DFT results

Formula; Symmetry; System; Theory; E_surf [J/m²]
Ir3Cu4Al3; P2/m, No. 10; (100) face, 5.6 Å thick film; GGA-PBEsol; 2.07
W6Mo; Fmmm, No. 69; (001) face, 15.6 Å thick film; EAM (force field); 2.57